Computed values

Crystal & Symmetry & System & Method & Cubic anharmonicity of the forces at classical thermal amplitudes as a percentage of the harmonic term & Percent of heat-carrying phonon scattering due to four-phonon processes & Wigner coherence term as a percentage of total κ$_{L}$ \\
\hline
Ta$_{2}$Ru$_{3}$Sn$_{2}$ & R3m & at 600 K & DFT (r2SCAN) & 17 & 5 & 4 \\
BiMn3(BO3)4 & C2 & at 600 K & r2SCAN+U & 19 & 15 & 32 \\